DFT results

Within GGA-PBEsol, an ordered Cd0.75Hg0.25S0.5Te0.5(11-20) slab in #156 (8.7 Å film) is found to have a calculated band-gap energy of 1.34 eV. The (100) surface of Co2Al in Cmmm (4.0 Å film) was studied in GGA-PBEsol, where its calculated band-gap energy equals 0.00 eV. Rb2K4SbBi in #38 was studied in vdW-DF2, where its calculated band-gap energy equals 0.00 eV. Within r²SCAN, a (100) slab of Rh-Co-Ni compound Rh4CoNi4 in #139 (7.6 Å film) is found to have a calculated band-gap energy of 0.00 eV. Within GGA-PBEsol, a (001) slab of cesium silver sulfide CsAgS3 in #15 (10.3 Å film) is found to have a calculated band-gap energy of 1.47 eV. The (101) surface of Hf4NbZn5 in P4/mmm (9.8 Å film) was studied in HSE, where its calculated band-gap energy equals 0.00 eV. A (100) slab of zirconium nickel germanide Zr4NiGe in #97 (9.7 Å film) was studied in HSEsol, where its calculated band-gap energy equals 0.00 eV. Within GGA-PBEsol, a (101) slab of hafnium titanium silicide HfTi2Si2 in #127 (7.5 Å film) is found to have a calculated band-gap energy of 0.00 eV.